Compound; Symmetry; System; Method; Remark; Result
Cd3MgTe5Zn; Cm, monoclinic; +1% biaxial strain in the (001) plane; r2SCAN; -; volume 33.8 Å³ per atom
GaN2Y; P3m1, trigonal; -; PBEsol; doubtful; hole mass (harmonic mean over directions) 1.643 m_e